First-principles data

- α-quartz SiO2, As–N defect pair (As_Si–N_O), charge -1, spin 1/2, about C1 symmetry, nucleus: N with 1 Si at 1.64 Å and 1 As at 1.70 Å, part of the defect, 1.7 Å from the atom with the most spin: r²SCAN on HSE06 geometries (remark: this charge is never the stable one) ¹⁴N quadrupole coupling constant e²qQ/h 2.95 MHz, site spin magnetisation (Voronoi-cell integration) 0.101 electrons
- TiAl3 intermetallic in I4/mmm, C bound to the Al vacancy, the lowest of the inequivalent Al sites, C next to 2 Ti and 3 Al, including the vacancy's formation, C taken from CH4 with release of H2, removed Al referred to the pure element: DFT-r2SCAN (remark: not checked against measurements) heat of solution without zero-point correction 3.71 eV, solution energy E_sol including zero-point energy 3.15 eV
- CsCl-type RuAl(110) with an ordered adlayer of one H atom per primitive surface cell, primitive surface cell: r²SCAN + Boltzmann transport (remark: this method missed its lab check on pure metals; the layer's order was imposed; the layer has no moiré or disorder to scatter from) diffusivity of surface scattering, 1 - p (0 if perfectly specular) 0.438, thickness-normalized surface resistivity contribution, Δρ·t per surface, thick film, current-direction average 4.78 μΩ cm nm, Δρ·d per surface, thick-film limit, I ∥ [001] 0.46 μΩ cm nm, Δρ·d per surface, thick-film limit, I ∥ [1-10] 9.09 μΩ cm nm
- Si(100)-(2×1), with one H on each dimer atom, reaction Si-H* + AlMe2(OiPr) → Si-Me* + AlHMe(OiPr) (ligand's swap with surface hydrogen), 1.18 nm² cell: HSE06-D3(BJ)//r²SCAN+rVV10 (remark: its k-points omit Γ, so the gap may be too wide) computed band gap of the thin slab before the reaction step (surface states included) 2.12 eV, vacuum-referenced highest occupied level of the unreacted slab -5.50 eV, energy of the slab's lowest unoccupied state relative to the vacuum level before reaction -3.38 eV, computed gap between the highest occupied and lowest unoccupied levels of the thin slab at the transition state (surface states included) 2.08 eV, computed gap between the highest occupied and lowest unoccupied levels of the reacted thin slab (surface states included, any gaseous product removed) 2.11 eV, E_HOMO − E_vac of the slab after the reaction step with any gaseous product removed -5.33 eV
- amorphous indium-gallium oxide (3:1 In:Ga), O atom (neighbours In at 2.12 Å (which has 6 O), In at 2.17 Å (5 O), In at 2.26 Å (6 O), In at 2.27 Å (5 O); 2.76 Å from the defect) at an O vacancy (charge +2; the missing O was bonded to 2 In and 1 Ga; nearest metals In at 2.4 Å, In at 2.5 Å, Ga at 3.0 Å, In at 3.2 Å and Ga at 3.4 Å): r²SCAN with a full core hole (remark: such values missed their lab check; a learned potential made the glass) O K-edge absorption onset shift relative to the same atom without the defect -0.03 eV, O K-edge XAS centroid shift vs. the same atom in the defect-free structure 0.08 eV
- hafnium zirconium oxide HfZrO4 in Pc, substitutional Mn impurity at the Hf site, net spin 3 μB at charge 0 and 4 μB at charge -1: DD-r²SCAN (remark: the host also self-traps holes; such barriers missed their lab check, and real ones can be far lower) Eb,p (classical, CC diagram, q = -1 before capture) 0.20 eV, hole capture barrier from Marcus theory (initial charge state -1) 0.07 eV
- bare Mo(110), surface Mo atom (bonded to H and 10 Mo, and to C of the adsorbate; 0.2 Å above the adsorbate-free surface's top heavy atom) beside intact adsorbed InMe3, coverage 0.89 per nm²: PBEsol ΔSCF on r²SCAN+rVV10 geometries (remark: its lab check passed, but had no case like this; partly dissociated, with a bond stretched by over 18%; at best metastable, as a reacted form is lower) Mo 3d5/2 core-level binding energy (CLBE, Fermi-level reference, aligned to one measured peak) 227.93 eV, binding energy offset of the molybdenum 3d5/2 photoemission peak from the substrate's own peak 0.03 eV
- transition state for the gas-phase protolysis reaction In(CH3)3 + CH3OH → In(CH3O)(CH3)2 + CH4, singlet path: ωB97X-D3(BJ) bond-forming H···C distance 1.44 angstrom, H–C Mayer bond order (forming bond) 0.47
- antipolar orthorhombic (Pbca) HfO2 with La on 6.25% of the cation sites and compensating vacancies on 1.56% of the O sites, stress-free, one quasi-random Hf30La2O63 cell: DFT-PBEsol (remark: not checked against measurements) energy difference from the polar Pca2_1 phase, E − E(Pca2_1) -8.7 meV per formula unit
- amorphous phase of In-Ga-Zn-O with 2:1:1 cation stoichiometry, O atom (bonded to 4 In at 2.14 to 2.21 Å), defect-free, quenched sample 5: DFT-r2SCAN (remark: such values missed their lab check; a learned potential made the glass) ¹⁷O quadrupole coupling constant (C_Q) 1.71 MHz, asymmetry parameter η of the electric field gradient tensor 0.53
- pseudomorphic Re film on monolayer WS2: DFT-PBEsol (remark: the same calculation in r2SCAN+rVV10 missed its lab check on wetting) incremental formation energy per atom of layer 1 vs. unstrained bulk metal (negative values indicate wetting) 3.74 eV, differential formation energy per atom of monolayer 2 (reference: unstrained bulk metal) -0.29 eV, differential formation energy per atom of monolayer 3 (reference: unstrained bulk metal) 0.93 eV, Δγ = (EML/sub − E_sub − N E_bulk)/A 6.99 J/m^2, Eb per atom at 1 ML vs. free atoms (positive = bound) 5.04 eV
- amorphous Ga2O3, H atom (neighbours Ga at 1.69 Å (which has 4 O), Ga at 1.72 Å (3 O); nearest O at 2.54 and 2.59 Å) at an O vacancy holding one H (charge 0; as H on metal; the missing O was bonded to 3 Ga; nearest metals Ga at 1.6 Å, Ga at 2.0 Å, Ga at 2.1 Å, Ga at 3.3 Å and Ga at 3.4 Å): DFT-r2SCAN (remark: not checked against measurements; a learned potential made the glass; this form is never the stable one in HSE06) one-third of the trace of the ¹H hyperfine tensor 108 MHz, A_min(¹H) (hyperfine principal value of smallest magnitude) 96.0 MHz, ¹H hyperfine interaction along the principal axis of second-strongest coupling 99.0 MHz, largest-magnitude principal value of the ¹H hyperfine tensor 130 MHz
- the D022 Al3Nb(112) / 7.3 F atoms per nm² / D022 Al3Nb(112) junction, listed from the bottom up, close-packed rows parallel, the two leads aligned: DFT-PBEsol (remark: the same calculation in r2SCAN missed its lab check; an idealized interface; the parted faces rebuild; a lower structure may exist) W_sep (weakest cleavage plane) 1.50 J/m^2
- titanium nitride Ti2N in P4_2/mnm, substitutional Ta impurity at the Ti site, rich limits set by the pure elements or spontaneous vacancies, ignoring other compounds: optB86b-vdW on r²SCAN geometries (remark: not checked against measurements) heat of solution of bulk tantalum at the Ti-rich limit 0.67 eV, heat of solution of bulk tantalum at the N-rich limit -1.51 eV
- gas-phase reaction BMe(NMe2)2 → B(NMe2)2 + Me: a collision-limit estimate on r²SCAN-D4//PBE0-D3(BJ) (remark: not checked against measurements) log10 k∞ (s⁻¹), upper bound, 200 °C -23.7, log10 k∞ (s⁻¹), upper bound, 300 °C -16.3, log10 k∞ (s⁻¹), upper bound, 400 °C -11.2
- amorphous phase of In-Ga-Zn-O with 1:1:2 cation stoichiometry, O atom (bonded to 1 In, 1 Ga and 2 Zn; 2.77 Å from the defect) at an O vacancy (charge 0; the missing O was bonded to 1 In and 3 Zn; nearest metals In at 1.6 Å, Zn at 1.8 Å, Zn at 2.3 Å, Zn at 2.4 Å and Ga at 3.6 Å): HSE06 on r²SCAN geometries (remark: such values missed their lab check; a learned potential made the glass) ¹⁷O quadrupole coupling constant (C_Q) 3.73 MHz
- Co/Cu(111) (single adatom, 1.5% biaxial tensile strain): DFT-PBEsol (remark: the same calculation in r2SCAN+rVV10 missed its lab check on metal adatoms) adatom adsorption energy, E_ads = E(slab+atom) − E(slab) − E(atom) -3.335 eV
- cyclo-C(CH2CH3)CH2CH2CH2CH2CH adsorption structure on Ru(0001): rev-vdW-DF2 shortest adsorbate-to-substrate H–Ru bond distance 1.86 angstrom, shortest adsorbate-to-substrate C–Ru bond distance 2.19 angstrom, maximum C–C bond distance in the adsorbate 1.54 angstrom, C–H bond distance in the adsorbate 1.17 angstrom
- a-HfO2 with an OH site density of 6.7 sites/nm², reaction O-H* + Hf(MeCp)2Me2 → O-Hf(MeCp)2Me* + CH4 (Hf(MeCp)2Me2 = dimethylbis(methylcyclopentadienyl)hafnium) at a full inhibitor layer of aniline (bound by aniline + OH* → C6H6N* + H2O; 4.2 per nm²), 1.19 nm² cell, gas at 10 Pa: transition-state theory on optB88-vdW//r²SCAN+rVV10 (remark: not checked against measurements; crowded by its periodic images; from a constrained structure, not a true saddle; one patch of a glass that a learned potential made; the final products' energy is unknown; with estimated vibrations) log10 of net reaction events per site per second at 150 °C, disregarding competing reactions -53.4, log10 of net reaction events per site per second at 250 °C, disregarding competing reactions -43.8, log10 of net reaction events per site per second at 350 °C, disregarding competing reactions -37.3
- unpassivated germanium (100) in the p(2×2) tilted-dimer structure, surface Ge atom (bonded to 3 Ge, and to C of the adsorbate; 0.4 Å below the adsorbate-free surface's top heavy atom) beside reacted InMe3 (split into C2H6In (on Ge) and CH3 (on Ge)), coverage 0.78 per nm²: PBEsol ΔSCF on r²SCAN+rVV10 geometries (remark: its lab check passed, but had no case like this; a 3p hole stands in for the 3d one; other products may be lower) Ge 3d5/2 XPS binding energy referred to the vacuum level of the surface before adsorption and calibrated to a single measured peak 33.77 eV, binding energy offset of the germanium 3d5/2 photoemission peak from the substrate's own peak -0.05 eV
- HfO2 (polar orthorhombic Pca2₁) doped with Ba on 3.12% of the cation sublattice and charge-balanced by vacancies on 1.56% of O sites, (001) film at 0% biaxial strain, one quasi-random Hf31BaO63 cell, uniform polarization reversal through the tetragonal structure: DFT-r2SCAN (remark: the same calculation in r2SCAN+rVV10 missed its lab check; the tetragonal structure is distorted; real films switch at far lower fields) homogeneous-switching coercive field from the path's steepest slope, forward 15.8 MV/cm, intrinsic Ec from the steepest slope of the path (backward) 7.9 MV/cm
- gas-phase reaction Si(CH3)3(OCH3) + Si(O)(OSiH3)2 → Si(CH3)3(OSi(OCH3)(OSiH3)2), second reactant: a molecular model of a silanone, which is an Si=O; surface modeled: silica: ωB97X-D3(BJ) reaction entropy ΔSr (298 K, 1 bar) -174.8 J/(mol K), ZPE contribution to the enthalpy of reaction 7.2 kJ mol⁻¹
- amorphous In-Ga-Zn oxide (In:Ga:Zn = 1:3:2), O atom (bonded to 1 Ga and 3 Zn; to 1 Ga and 2 Zn without the defect; 2.72 Å from the defect) at interstitial H (charge -1; as H on metal; nearest metals Ga at 1.6 Å, Zn at 2.0 Å, Ga at 2.6 Å, Ga at 2.9 Å and Ga at 3.0 Å): HSE06 on r²SCAN geometries (remark: such values missed their lab check; a learned potential made the glass; usually not the lowest form at this charge) ¹⁷O quadrupole coupling constant (C_Q) 3.43 MHz
- amorphous In2O3, In atom (neighbours O at 2.03, 2.10, 2.16, 2.20 and 2.25 Å; nearest metal In at 3.32 Å; 2.56 Å from the defect) at interstitial H (charge +1; as a hydroxyl; nearest metals In at 2.6 Å, In at 2.7 Å, In at 2.8 Å, In at 2.9 Å and In at 3.1 Å): r²SCAN ΔSCF (remark: not checked against measurements; a learned potential made the glass; without the cell's charged background, about 0.2 eV higher per unit of positive charge) In 3d chemical shift in binding energy, referenced to the average of all In sites in the defect-free film 0.38 eV